With HISS, we obtain for monoclinic Ti$_{2}$ZrMoSe$_{8}$ in C2/m, no. 12 (ε$_{biax}$ = -1.5% in the (100) plane) a largest single-site spin moment (m$_{max}$) of 1.988 μB. Calculations on hexagonal AgFeO$_{2}$ in P6$_{3}$/mmc, no. 194 (two-up, two-down spin sequence) with WC yield a largest single-site spin moment (m$_{max}$) of 0.987 μB and an energy referenced to the calculation started from parallel spins of 8.316 meV per Fe atom. Calculations on CsErS2 in R-3m with mBEEF yield a largest single-site spin moment (m$_{max}$) of 2.617 μB. With LDA+U, we obtain for orthorhombic ErSeBr in Pmmn, no. 59 (remark: not the ground state) a largest single-site spin moment (m$_{max}$) of 2.931 μB. Calculations on orthorhombic CrFBr$_{2}$ in Immm, no. 71 with HSE06 yield a largest single-site spin moment (m$_{max}$) of 2.979 μB. Calculations on hexagonal K$_{3}$LuMn$_{2}$O$_{7}$ in P6$_{3}$/mmc, no. 194 with r2SCAN yield a largest single-site spin moment (m$_{max}$) of 2.800 μB. Calculations on Eu3SnZnTe5 in R3m (at 1 GPa) with HSE06 yield a largest single-site spin moment (m$_{max}$) of 6.963 μB. With PBEsol, we obtain for monoclinic CuNb$_{2}$O$_{6}$ in C2/m, no. 12 (remark: not the ground state) a largest single-site spin moment (m$_{max}$) of 0.606 μB. With HSE06, we obtain for RbCrSe2 in C2/c a largest single-site spin moment (m$_{max}$) of 2.625 μB. Calculations on triclinic Zn$_{2}$CrS$_{4}$ in P1, no. 1 with HSE06 (remark: not the ground state) yield a largest single-site spin moment (m$_{max}$) of 1.985 μB. Calculations on hexagonal RbTiBr$_{3}$ in P6$_{3}$/mmc, no. 194 (ε$_{biax}$ = -1.6% in the (11-20) plane) with HSE06 (remark: doubtful: the k-mesh, or the interpolation on it, may be too coarse) yield a largest single-site spin moment (m$_{max}$) of 0.758 μB. Calculations on tetragonal PdFeCl$_{4}$ in I-4, no. 82 (two-up, two-down spin sequence) with PBEsol+U yield a largest single-site spin moment (m$_{max}$) of 3.553 μB and an energy referenced to the calculation started from parallel spins of -1.550 meV per Fe atom. With AM05, we obtain for tetragonal HfCr$_{2}$In in P4/mmm, no. 123 (remark: not the ground state) a largest single-site spin moment (m$_{max}$) of 2.346 μB. Calculations on CaCrCoC2 in I-4m2 (spins 120° spiral) with PBEsol (remark: doubtful) yield a largest single-site spin moment (m$_{max}$) of 0.000 μB. With rev-vdW-DF2, we obtain for monoclinic MnS$_{6}$F$_{2}$ in C2/m, no. 12 (ε$_{biax}$ = -2.4% in the (010) plane) a largest single-site spin moment (m$_{max}$) of 4.437 μB, an E$_{strain}$ of 6.552 meV per atom and a half-trace of the in-plane stress tensor (compression negative) of -2.241 GPa. With r2SCAN+SOC, we obtain for trigonal Rb$_{3}$ErV$_{2}$O$_{8}$ in P-3m1, no. 164 (remark: not the ground state) a largest single-site spin moment (m$_{max}$) of 2.864 μB and a maximum absolute local orbital moment of 0.963 μB. With HSE06, we obtain for rutile VO$_{2}$ (-1.5% axial strain in the [110] direction) a largest single-site spin moment (m$_{max}$) of 0.895 μB. With HSE06, we obtain for trigonal Ba$_{2}$MnO$_{3}$ in P-3m1, no. 164 (at p = 4 GPa) a largest single-site spin moment (m$_{max}$) of 4.583 μB. With WC, we obtain for SrRuFeO6 in P-31c (-4.5% biaxial strain in the (0001) plane) (remark: doubtful) a largest single-site spin moment (m$_{max}$) of 1.835 μB. Calculations on monoclinic Li$_{2}$NiBr$_{5}$ in Cm, no. 8 (ε$_{biax}$ = -1.6% in the (010) plane) with HSE12 yield a largest single-site spin moment (m$_{max}$) of 1.144 μB. With HSE06, we obtain for SrCaRu2O6 in P4/mmm (on the lattice of SrCaSn2O6) a largest single-site spin moment (m$_{max}$) of 1.656 μB. Calculations on C14H24N2NiO15P4 in C2/c with HSE06 yield a largest single-site spin moment (m$_{max}$) of 1.746 μB. Calculations on tetragonal MgRuO$_{4}$ in I4$_{1}$/amd, no. 141 with PBEsol yield a largest single-site spin moment (m$_{max}$) of 0.867 μB and a median optical excitation energy of 0.960 eV. Calculations on trigonal VSn$_{4}$Te$_{10}$ in P-3m1, no. 164 with HISS yield a largest single-site spin moment (m$_{max}$) of 2.262 μB.